* La2Rh2B2CN (P4mm), 1 + 1 superlattice: PBEsol density of states within about 0.4 eV of the Fermi level 0.359 states/eV per atom
* HfZrN (P2/m): r2SCAN density of states within about 0.4 eV of the Fermi level 0.633 states/eV per atom
* ZrSnS2TeSe (Pm), 2 + 2 superlattice: vdW-DF2 density of states within about 0.4 eV of the Fermi level 0.251 states/eV per atom
* Ti2CO (P4/mmm): LAK density of states within about 0.4 eV of the Fermi level 0.449 states/eV per atom
* Ni₂CuAuSn₈ (P4/mmm), SL with (m, n) = (1, 1): PBEsol density of states within about 0.4 eV of the Fermi level 0.425 states/eV per atom
* Ti₆NiPt (F4₁32), SL with (m, n) = (2, 2): v2-sregTM density of states within about 0.4 eV of the Fermi level 1.298 states/eV per atom
* Sc4Te2SeS (R3m), 2 + 2 superlattice: r2SCAN density of states within about 0.4 eV of the Fermi level 0.408 states/eV per atom
* WRh₂Ni (I4/mmm): PBEsol density of states within about 0.4 eV of the Fermi level 0.922 states/eV per atom